Calculated properties

compound & space group & method & result \\
\hline
trigonal In1 O8 Sc1 W2 & P-3m1, no. 164 & r2SCAN & volume 18 Å³ per atom \\
trigonal C1 N3 Nb2 V2 & P3m1, no. 156 & PBEsol+DMFT & theoretical band gap 0.0 eV \\